An F atom (bonded to C; one of 6 alike) of intact adsorbed hexafluoroacetylacetone (enol) on fluorinated ($\bar{1}$11) surface of monoclinic HfO$_{2}$ with 18.3 F atoms per nm² (coverage 0.76 per nm²) was studied in PBEsol ΔSCF on r²SCAN+rVV10 geometries (remark: its lab check passed, but had no case like this; the surface is metastable, as it has a lower form; a bond of the surface opens), where its F 1s core-level binding energy (CLBE, from the surface's pre-adsorption vacuum level, aligned to one measured peak) equals 694.29 eV.
CoCl$_{2}$/Si$_{2}$H$_{6}$ thermal ALD of CoSi (CoCl$_{2}$ dosed first) on Co/Si-terminated CoSi(100) (doses: 10 Pa for 2 s then 100 Pa for 10 s, with 5 s purges) was studied in a mean-field microkinetic model on optB88-vdW//rev-vdW-DF2 (worse than guessing on published processes) (remark: this model missed its lab check; growth from the precursor alone may be false; some by-products' volatility is assumed; self-limited growth, off the film's composition; the amount may depend on the film's assumed reach), where its net number of Co atoms deposited per unit area per cycle at 300 °C equals 22 atoms/nm² and its net number of Si atoms deposited per unit area per cycle at 300 °C equals 43 atoms/nm².
Within LAK on r²SCAN geometries, an In atom (bonded to 6 O at 2.13 to 2.26 Å) in non-crystalline In–Ga–Zn oxide with [In]:[Ga]:[Zn] = 10:1:1 (defect-free, quenched sample 1) (remark: such values missed their lab check, which had only other elements; a learned potential made the glass) is found to have a ¹¹⁵In NQCC (C_Q) of 138 MHz.
Tetrakis(dimethylamido)hafnium adsorbed on a full inhibitor layer of bis(dimethylamino)dimethylsilane (bound by SiMe2(NMe2)2 + H* → SiC4H12N* + C2H7N; 1.8 per nm²), less one molecule per cell, on amorphous Al$_{2}$O$_{3}$ surface with an OH density of 7.2 nm⁻² (1.11 nm² cell) was studied in transition-state theory on r²SCAN+rVV10 (remark: not checked against measurements; crowded by its periodic images; one patch of a glass that a learned potential made; the slab has a lower form; with estimated vibrations), where its Arrhenius activation energy of molecular desorption at 250 °C equals 1.40 eV, its log₁₀ of the Arrhenius prefactor for desorption of the intact molecule, in s⁻¹, at 250 °C equals 22.3, its common logarithm of k$_{des}$ in s⁻¹ for the molecularly adsorbed species leaving intact at 150 °C equals 5.6, its common logarithm of k$_{des}$ in s⁻¹ for the molecularly adsorbed species leaving intact at 250 °C equals 8.8 and its common logarithm of k$_{des}$ in s⁻¹ for the molecularly adsorbed species leaving intact at 350 °C equals 10.9.
Within r2SCAN meta-GGA, an O atom (bonded to 1 In, 1 Ga and 1 Zn; 3.01 Å from the defect) at interstitial H (charge +1; as a hydroxyl; nearest metals Zn at 2.5 Å, Zn at 2.5 Å, In at 2.5 Å, Ga at 2.8 Å and Ga at 2.8 Å) in non-crystalline In–Ga–Zn oxide with [In]:[Ga]:[Zn] = 4:2:3 (remark: such values missed their lab check; a learned potential made the glass) is found to have a NQCC C_Q for ¹⁷O of 3.12 MHz and an EFG asymmetry parameter η of 0.59.
the electron-induced heterolytic cleavage SO(OH)$_{2}$ → SO$_{2}$(OH)⁺ + H⁻ in the gas phase (parent molecule: sulfurous acid) was studied in CCSD(T)//ωB97X-D3(BJ) (remark: not checked against measurements), where its reaction threshold energy from thermochemistry at 0 K equals 12.52 eV.
Within RPBE-D3//r²SCAN+rVV10, Mo(NtBu)2(NMe2)2 adsorbed on hydroxylated anatase TiO2(001), with 4.7 terminal OH per nm² (coverage 0.39 per nm², intact) (remark: not checked against measurements; the real surface's reconstruction is left out) is found to have an adsorption energy, defined as E(adsorbate/surface) − E(surface) − E(free adsorbate) of -1.65 eV.
gaseous WH2 (name: tungsten dihydride) was studied in CCSD(T)//ωB97X-D3(BJ) (remark: not checked against measurements), where its vertical ionization energy equals 8.28 eV, its adiabatic ionization energy (AIE) including structural rearrangement of the cation equals 8.20 eV, its EA_vert equals 0.75 eV, its EA (adiabatic) equals 0.80 eV and its negative-ion vertical detachment energy equals 1.77 eV.